Simulation summary

An In atom (bonded to 6 O at 2.08 to 2.38 Å) in In<sub>2</sub>O<sub>3</sub> in the amorphous phase (sample 3, generated by quenching, no defect introduced) was studied in LAK on r²SCAN geometries (remark: such values missed their lab check, which had only other elements; a learned potential made the glass), where its QCC C_Q for In-115 equals -120 MHz.
Within LAK on r²SCAN geometries, an In atom (bonded to 6 O at 2.08 to 2.47 Å) in amorphous mixed oxide of indium, gallium and zinc in the atomic proportions 5:1:3 (sample 1, generated by quenching, no defect introduced) (remark: such values missed their lab check, which had only other elements; a learned potential made the glass) is found to have a QCC C_Q for In-115 of 224 MHz.
Within HSE06 on r²SCAN geometries, an In atom (bonded to 5 O; 2.76 Å from the defect) at interstitial H (charge +1; as a hydroxyl; nearest metals Zn at 2.2 Å, Zn at 2.5 Å, In at 2.6 Å, In at 2.8 Å and In at 2.8 Å) in amorphous mixed oxide of indium, gallium and zinc in the atomic proportions 1:1:2 (remark: such values missed their lab check, which had only other elements; a learned potential made the glass) is found to have a QCC C_Q for In-115 of -233 MHz.
An In atom (bonded to 5 O; 3.72 Å from the defect) at an O vacancy holding one H (charge +1; as H on metal; the missing O was bonded to 1 In, 1 Ga and 2 Zn; nearest metals Ga at 1.8 Å, Zn at 2.0 Å, In at 2.1 Å, Zn at 2.7 Å and Zn at 3.0 Å) in amorphous mixed oxide of indium, gallium and zinc in the atomic proportions 5:1:6 was studied in r2SCAN (remark: such values missed their lab check, which had only other elements; a learned potential made the glass), where its QCC C_Q for In-115 equals 278 MHz and its quadrupolar asymmetry equals 0.52.